DFT results

B4 zinc(II) oxide, V_Zn-Cu_Zn pair, defect charge 0, electron spin 3/2, point symmetry ~C1
functional: DD-PBE0 on HSE06 geometries
remark: sensitive to the k-mesh
net unpaired spin on all copper atoms combined: 0.97 electrons
net unpaired spin on all oxygen atoms combined: 1.98 electrons
net unpaired spin on all zinc atoms combined: 0.05 electrons

low quartz (silicon dioxide), Cu_Si, +1 charge state, S = 2, near-C2 symmetry
functional: r2SCAN on HSE06 geometries
remark: a lower, rearranged state exists
net unpaired spin on all copper atoms combined: 0.95 electrons
net unpaired spin on all oxygen atoms combined: 3.08 electrons
net unpaired spin on all silicon atoms combined: -0.03 electrons